When the reaction O-HfI3* + H2O + H2O → O-HfI2(OH)* + HI + H2O (co-reactant's ligand exchange; following O-H* + HfI4 → O-HfI3* + HI; the grafted Hf is bonded to one O and one OH of the surface) on α-cristobalite SiO2(101) with 4.9 single silanols per nm² (1.63 nm² cell) is calculated with rev-vdW-DF2//r2SCAN+rVV10 (remark: r2SCAN+rVV10 missed its lab check on barriers; the saddle covers only part of the step; the saddle may be that of another motion), the activation barrier relative to the adsorbed state is 0.95 eV, the ETS relative to separated reactants is -0.69 eV and the energetic span of the reaction path, desorption included (largest rise from any state to a later one) is 1.67 eV. We ran r2SCAN+rVV10 on the etch step SF4(g) → F (on 1 Si) + SF3 (on 1 Si) (SF4 breaking its S-F bond) on buckled-dimer p(2×2) phase of the pristine Si(100) surface (simulation box with 1.18 nm² in-plane area) (remark: not checked against measurements; no saddle was found; the barrier from the intact adsorbed state is unknown) and found that its energy barrier measured from the path's initial state is 0.00 eV.